Ge2 Ir1 [I4/mcm, no. 140] by r2SCAN meta-GGA => number of electrons in occupied 5d states per Ir atom 8.0, centre of gravity of the occupied Ir 5d states with respect to the Fermi energy -3.61 eV, number of electrons in occupied 4s states per Ge atom 1.5, centre of gravity of the occupied Ge 4s states with respect to the Fermi energy -8.95 eV, number of electrons in occupied 4p states per Ge atom 2.6, centre of gravity of the occupied Ge 4p states with respect to the Fermi energy -4.52 eV
C<sub>6</sub>H<sub>4</sub>BrNO<sub>2</sub> [P2<sub>1</sub>/c, no. 14] by r²SCAN+rVV10 => unsigned quadrupole coupling constant (QCC) of Br 588 MHz, highest Br NQR frequency 296 MHz
Ca3 H1 N3 Si1 [C2/c, no. 15] by HSE06 hybrid DFT => theoretical band gap E<sub>g</sub> 3.5 eV
ZrGe (zirconium monogermanide) [Cmcm, no. 63] by r2SCAN meta-GGA (remark: metallic, and in good metals electrons carry most of the heat) => carrier thermal conductivity at 300 K according to the Wiedemann–Franz law 28 W m-1 K-1, B/G 1.83, compressional wave velocity 5.59 km/s, transverse elastic wave velocity v<sub>t</sub> 3.14 km/s, average sound velocity 3.50 km/s, Debye temperature θ<sub>D</sub> 392 K, κ<sub>ph</sub>,min 0.94 W m-1 K-1
Br2 Cl2 Hg1 K2 [Pbam, no. 55] by r²SCAN+rVV10 => theoretical direct gap E<sub>g</sub>^dir 2.56 eV, theoretical fundamental gap including spin–orbit effects 2.50 eV
Fe2 O11 V3 Zn1 [P-1, no. 2] by r²SCAN+U shifted to the HSE06 gap => long-wavelength index of refraction 2.34, clamped-ion dielectric permittivity ε(∞) 5.47, n at 589 nm 2.34, birefringence Δn at long wavelengths 0.159, birefringence at 589 nm 0.209, direct optical absorption onset E<sub>onset</sub> at 1 μm⁻¹ 1.16 eV
CuC<sub>2</sub>O<sub>2</sub>N<sub>2</sub>H<sub>10</sub>Cl<sub>2</sub> [P-1, no. 2] by HSE06 hybrid DFT => theoretical direct gap E<sub>g</sub>^dir 3.54 eV
Ba1 Si1 Sr1 [F-43m, no. 216] by r2SCAN meta-GGA => formation energy relative to the convex hull 54 meV/atom, crystal binding energy relative to isolated atoms 3.25 eV per atom, density ρ 3.49 g/cc
GdAg2In [Fm-3m] by r2SCAN meta-GGA => Im ε<sub>inter</sub> at ħω = 0.5 eV 26, Im ε<sub>inter</sub> at ħω = 0.75 eV 27, Im ε<sub>inter</sub> at ħω = 1 eV 27, Im ε<sub>inter</sub> at ħω = 1.25 eV 23, Im ε<sub>inter</sub> at ħω = 1.5 eV 28, Im ε<sub>inter</sub> at ħω = 2 eV 10
K2MoF5 [C2/c] by HSE06 hybrid DFT => theoretical band gap E<sub>g</sub> 4.0 eV
At1 Br2 Sb1 [C2/m, no. 12] by r²SCAN+rVV10 shifted to the HSE06 gap => refractive index at 589 nm in a direction 35° from the a axis 2.68, index of refraction for b-polarized light (589 nm) 3.29, principal refractive index at 589 nm (axis inclined 50° to c) 3.31
Ge2 Sc3 [P4/mbm, no. 127] by r2SCAN meta-GGA => atomic volume 20 A^3/atom